Task: estimate the DFT (PBEsol) result for the point defect Li(i) in rutile SnO2 (charge state +1).
Answer: Li–O distance to the 4 nearest O neighbors 1.86 angstrom, spring constant along the Li–O axis for each of the 4 nearest O atoms 3.6 eV/Å², Li–Sn distance to the 4 nearest Sn neighbors 2.65 angstrom and spring constant along the Li–Sn axis for each of the 4 nearest Sn atoms 3.3 eV/Å²